{"compound": "LaNiCuGa5", "space_group": "Imm2", "method": "r2SCAN", "Ni–Ga nearest-neighbor distance [Å]": 2.29, "Cu–Ga nearest-neighbor distance [Å]": 2.34, "La–Cu nearest-neighbor distance [Å]": 3.22}